[r²SCAN with HSE06 band edges] Si(001) covered by BaSi, with interfacial Al (remark: this method failed its lab check): electron injection barrier = 0.67 eV, hole injection barrier = 0.45 eV
[r²SCAN with HSE06 band edges] ZnO(10-10) covered by Nb3Ga2 (remark: this method failed its lab check): electron injection barrier = -0.03 eV, hole injection barrier = 2.53 eV
[r²SCAN+rVV10 with HSE06 band edges] Fm-3m TbTe(100) on Fm-3m HfO2(111) (remark: this method failed a lab check: a barrier's change between two metals on one substrate; 4f levels left out): electron injection barrier = 0.35 eV, hole injection barrier = 5.08 eV
[r²SCAN with HSE06 band edges] YIr on Ge(111) (remark: this method failed its lab check): electron injection barrier = 0.41 eV, hole injection barrier = 0.24 eV
[r²SCAN+rVV10 with HSE06 band edges] NiGe(101) (Pnma) on a ThO2(111) (Fm-3m) substrate (remark: this method failed a lab check: a barrier's change between two metals on one substrate): electron injection barrier = 2.62 eV, hole injection barrier = 3.41 eV
[DFT-HSE06] (001)-oriented TiSi contact on (111)-oriented silicon, with antimony substituted for silicon at the interface, sheet concentration of 1.95×10¹⁴ atoms/cm² (remark: the Fermi level reaches a band edge; an idealized interface; the same calculation in r2SCAN failed its lab check): electron Schottky barrier height = 0.03 eV, hole Schottky barrier height = 1.12 eV
[r²SCAN with HSE06 band edges] AlGaN2(0001) covered by Ta2Si (remark: this method failed its lab check): electron injection barrier = 0.81 eV, hole injection barrier = 3.37 eV
[r²SCAN with hybrid band edges] film of a-P0.8La0.2O2.3 on 1L-MoS2 (remark: a learned potential made the glass; this method failed its lab check): conduction-edge offset (P0.8La0.2O2.3 relative to MoS2) = 3.267 eV, valence-edge offset (hole barrier) = 3.674 eV